Computed values

ωB97X-D3(BJ) predicts that the gas-phase ligand exchange ZrCl4 + AlH3 → ZrHCl3 + AlH2Cl has a length of the reacting Zr–Cl bond in the first reactant of 2.31 Å, a MBO of the reacting Zr–Cl bond in reactant 1 of 1.12, a Zr partial charge in the first reactant (Hirshfeld scheme) of 0.63 e, a length of the aluminum–hydrogen bond that reacts in the second reactant of 1.59 Å, a MBO of the reacting Al–H bond in reactant 2 of 0.95 and a Hirshfeld charge of the aluminum atom in the second reactant of 0.49 e.

CCSD(T)//ωB97X-D3(BJ) gives the gas-phase dissociative electron attachment e⁻ + SnF3Br → SnF2Br⁻ + F (remark: not checked against measurements) an E$_{th}$ (thermochemical, 0 K) of 0.55 eV.

HSE06 on r²SCAN+rVV10 geometries predicts that Pca2₁ Hf$_{0.5}$Zr$_{0.5}$O$_2$ with 6.25% Sc on cation sites, compensated by vacancies on 1.56% of O sites (biaxially strained (-2%) (111) film, single Hf$_{15}$Zr$_{15}$Sc$_2$O$_{63}$ SQS, coherent polarization reversal by exchange of the polar and nonpolar spacer layers) (remark: not checked against measurements) has a ferroelectric switching barrier of 45.1 meV per formula unit.

scalar-relativistic ωB97M-V gives a neutral Mg atom interacting with a neutral Ru atom in vacuum (lowest-energy electronic solution found, vs. two non-interacting atoms) (remark: not checked against measurements) a two-body interaction energy at 1.8 Å separation of 2.300 eV, a two-body interaction energy at 2 Å separation of 0.340 eV, a two-body interaction energy at 2.2 Å separation of -0.380 eV and a two-body interaction energy at 2.4 Å separation of -0.546 eV.

harmonic transition-state theory on rev-vdW-DF2 gives the reaction SiH2N(CH3)2* → N(CH3)2* + SiH2* on Si-terminated NbSi2(10-12) (remark: this method missed its lab check on barriers; the barrier may be too low, as DFT didn't follow the whole path) a log10(k$_f$/s⁻¹) at 200 °C of 9.2, a log10(k$_f$/s⁻¹) at 300 °C of 9.9, a log10(k$_f$/s⁻¹) at 400 °C of 10.3 and a log10 of the reverse rate coefficient in s⁻¹ per surface site at 300 °C, for unit coverages of the reacting species of 7.8.

r²SCAN-D4//ωB97X-D3(BJ) predicts that the reaction GeOF(g) + e⁻ → GeO⁺(g) + F⁻(g) + e⁻ (remark: not checked against measurements) has an E$_{th}$ (thermochemical, 0 K) of 10.44 eV.

DFT (r2SCAN) predicts that Cl substituting for Si at the coincidence interface of B20 CoSi(001) with Ta-terminated WC-type TaN(0001) (solute in place of Si, 0.4 Å away from the interface plane, areal density one solute per 1.54 nm², 8:21 cell matching, rotation angle 0°, TaN in-plane strains of -0.5% and -1.5%) (remark: not checked against measurements; an idealized interface, with no sites tried inside the TaN; the host has moments that may be an artifact; the interface was relaxed in a higher electronic state; the solute relaxes over 1 Å off that site) has a segregation energy relative to a substitutional site in bulk CoSi (negative = favorable segregation) of -1.85 eV.

DFT (PBEsol) predicts that wurtzite AlN with Zn on 16.7% of the cation sites and Si on 16.7% of the cation sites (stress-free, one quasi-random Al32Zn8Si8N48 cell) (remark: not checked against measurements) has a lattice constant a of 3.105 Å and a c-axis lattice parameter of 5.008 Å.

DFT (r2SCAN) predicts that interstitial Mo in alpha-AlF3 (space group R-3c) (remark: the spin is unsure; a lower state may be missing) has a local magnetic moment on the Mo atom in charge state -1, within its PAW sphere of 0.93 μB and a local magnetic moment on the Mo atom in charge state -2, within its PAW sphere of 1.74 μB.

RPBE ΔSCF on r²SCAN+rVV10 geometries gives a Si atom (in C6H14NSi; bonded to N, and to O and 2 Ru of the surface) of reacted SiH3(NiPr2) (split into C6H14NSi (on O and Ru) and 3 × H (on Ru)) on (2×2)-O_hcp/Ru(0001) at θ_O = 0.25 (adsorbed at an areal density of 0.99/nm²) (remark: its lab check passed, but had no case like this; other products may be lower) an E$_B$(Si 2p3/2) (E$_F$ = 0, calibrated to one experimental line) of 100.00 eV.

r²SCAN with HSE06 band edges predicts that Si on Hf's site in HfZrO4 (space group P21) (an ordered alloy) (remark: a further charge may be stable) has a q$_{max}$ (stable charge states) of 0.00 e and a lowest stable defect charge state of -2 e.

ωB97M-V//ωB97X-D3(BJ) predicts that gaseous Al(C5Me5)Me2 (name: dimethyl(pentamethylcyclopentadienyl)aluminium) (remark: not checked against measurements; the ion is at best metastable) has an adiabatic electron affinity (rearranged anion) of -0.35 eV and a vertical electron detachment energy of the rearranged anion of 0.83 eV.

DFT (PBEsol) predicts that the band of the umbrella of CH3 bonded to N (mixed with the antisymmetric deformation of CH3 bonded to Si; 2 modes per cell) at the reacting site before the step O-H* + O-SiMe2(NMe2)* → (O)2SiMe2* + HNMe2 (earlier: SiMe2(NMe2)2 binds at O-H and loses NMe2 as HNMe2) on amorphous SiO2 with 4.1 OH per nm² (1.5 nm² cell) (remark: not checked against measurements; one small patch, and a learned potential made the glass) has an infrared intensity per cell for polarization perpendicular to the surface of 0.2 km/mol.

transition-state theory on CCSD(T)//PBE0-D3(BJ) gives the gas-phase reaction GeH3(OEt) → GeH4 + MeCHO (remark: not checked against measurements) a log10 of the high-pressure-limit rate constant in s⁻¹ at 200 °C of -17.2, a log10 of the high-pressure-limit rate constant in s⁻¹ at 300 °C of -11.9 and a log10 of the high-pressure-limit rate constant in s⁻¹ at 400 °C of -8.1.

DFT (r2SCAN) predicts that an O atom (neighbours In at 2.09 Å (which has 5 O), Ga at 2.11 Å (5 O), In at 2.28 Å (5 O), In at 2.31 Å (6 O); 2.58 Å from the defect) at an O vacancy (charge +1; the missing O was bonded to 3 In and 1 Ga; nearest metals In at 1.9 Å, In at 2.0 Å, Ga at 2.4 Å, In at 2.8 Å and Zn at 3.3 Å) in amorphous In-Ga-Zn oxide (In:Ga:Zn = 2:1:1) (remark: a learned potential made the glass; it may ionize in a larger cell; this form is never the stable one in HSE06) has a N$_s$↑ − N$_s$↓ in the atom's PAW sphere of 0.008 electrons and an α minus β p-electron population in the atom's PAW sphere of 0.044 electrons.

optB88-vdW//rev-vdW-DF2 gives FeSi-type PtAl (remark: not checked against measurements) a Δ$_f$G at T = 200 °C within the harmonic approximation of -1.035 eV atom⁻¹, a Δ$_f$G at T = 300 °C within the harmonic approximation of -1.032 eV atom⁻¹ and a Δ$_f$G at T = 400 °C within the harmonic approximation of -1.029 eV atom⁻¹.

r²SCAN on r²SCAN+rVV10 geometries gives an N atom (in C2H6N; bonded to 2 C, and to 2 W of the surface) of the adsorbed product of the step Hf(NMe2)4 → Hf(NMe2)3* + NMe2* on W(110) (clean surface) (adsorbed at an areal density of 0.88/nm²) (remark: the product may have lower forms) a Bader charge on N in the ground state of -1.23 e, a Bader charge of N with the core hole (hole charge included) of -1.20 e and a number of electrons gained by the adsorbate on core-hole formation from Bader analysis, which overestimates the charge transfer of 0.61.

harmonic transition-state theory on optB88-vdW//rev-vdW-DF2 predicts that the reaction MoH* + H* → Mo* + H2* on Si-terminated tetragonal MoSi2(112) (remark: the same calculation in rev-vdW-DF2 missed its lab check on barriers; probably too high; only an estimate, as no saddle converged) has a log10 of the site-normalized forward rate constant in s⁻¹ at unit coverages, 200 °C of 6.2, a log10 of the site-normalized forward rate constant in s⁻¹ at unit coverages, 300 °C of 7.9, a log10 of the site-normalized forward rate constant in s⁻¹ at unit coverages, 400 °C of 9.2 and a log10 of the reverse rate coefficient in s⁻¹ per surface site at 300 °C, for unit coverages of the reacting species of 12.0.

HSE06 + a hydrogenic model with r²SCAN's band mass gives P in an interstitial position in zinc-blende InSb (remark: an unsure finite-size correction; a lower state may be missing; spin-orbit coupling matters here, and is left out; this method missed its lab check) a transition level ε(0/+1) measured from the VBM of 0.36 eV and a transition level ε(0/+1) measured down from the CBM of 0.00 eV.

DFT (PBEsol) gives the wurtzite polymorph of GaN ((0001) layer under equibiaxial strain of -2%, domain-wall-free polarity inversion through the h-BN-like layered structure) (remark: the same calculation in r2SCAN+rVV10 missed its lab check; real films switch at far lower fields) an intrinsic coercive field from the maximum slope of the switching path, forward of 52.3 MV/cm and a backward intrinsic coercive field (maximum-slope estimate from the switching path) of 52.4 MV/cm.

DFT (r2SCAN) gives interstitial O in amorphous In-Ga oxide (In:Ga = 1:2) (at a site where it rests at charge 0 as a peroxide ion, with O bonded to Ga at 1.97 Å, Ga at 1.99 Å, and O bonded to Ga at 2.13 Å, In at 2.23 Å) (remark: a learned potential made the glass; not checked against measurements, and a related check on crystals missed; a single hole may be bound too weakly; one site in one model) an effective electron correlation energy (U) of -0.54 eV.

DFT (r2SCAN) gives Li$_4$Ba$_3$Sb$_4$ (space group Immm) (r2SCAN-optimized geometry with lattice parameters a < b < c) (remark: without dispersion, so weakly bound layers or chains may lie too far apart; its Fermi surface is small, so slight doping could change this greatly; it has a gap, or nearly one, in some functional, so may be no metal) a (ρ₀λ)_a, constant mean free path of 497 ×10⁻¹⁶ Ω m², a ρλ along the b axis at constant λ of 232 ×10⁻¹⁶ Ω m², a ρλ along the c axis at constant λ of 5370 ×10⁻¹⁶ Ω m² and a resistivity-mean free path product ρλ in the constant-λ approximation (from the orientationally averaged conductivity) of 461 ×10⁻¹⁶ Ω m².

transition-state theory on r²SCAN+rVV10 predicts that the reaction MoO2Cl2 → MoO2Cl* + Cl* at a full inhibitor layer of 1,3-dimethylimidazol-2-ylidene (bound by IMe → C5H7N2* + ½ H2; 2.6 per nm²), less one molecule per cell, on bare Mo(110) slab (cell footprint 1.54 nm², gas pressure set to 10 Pa) (remark: not checked against measurements; a structure isn't fully relaxed; from a constrained structure, not a true saddle; with estimated vibrations) has an Arrhenius activation energy of the surface reaction starting from the adsorbed state at 400 °C of 1.04 eV, a log₁₀ of the Arrhenius prefactor for the surface reaction starting from the adsorbed state, in s⁻¹, at 400 °C of 13.2, a log10 of the rate constant from the adsorbed state in s⁻¹ at 400 °C of 5.4 and a log10 of the rate constant of the reverse reaction in s⁻¹ at 400 °C of 10.7.

LAK with a full core hole on r²SCAN geometries gives an O atom (neighbours Ga at 1.86 Å (which has 4 O), Zn at 1.96 Å (4 O), In at 2.15 Å (6 O); 2.49 Å from the defect) at an O vacancy (charge +2; the missing O was bonded to 1 Ga and 3 Zn; nearest metals Zn at 2.1 Å, Ga at 2.3 Å, Zn at 2.5 Å, Zn at 2.6 Å and Zn at 3.1 Å) in a-InGaZnO (In:Ga:Zn = 1:3:6) (remark: such values missed their lab check; a learned potential made the glass; includes a lasting rearrangement of the glass) a shift in the O K-edge absorption threshold with respect to the same atom without the defect of -0.36 eV and a centre-of-gravity shift of the O K-edge absorption spectrum with respect to the same atom in the defect-free cell of 0.30 eV.